DFT results

We ran GGA-PBE on GaAlNP (#160) (2.5 GPa) and found that its change in volume is -2.354 %.
When Zr2InS3 (#164) (0.5 GPa) is calculated with GGA-PBE, the change in volume is -1.255 %.
When Zr2TiO6 (P-3m1) (at 6 GPa) is calculated with GGA-PBE, the change in volume is -2.399 %.
When InAlSb2 (R3m) (at 4 GPa) is calculated with GGA-PBE, the change in volume is -7.538 %.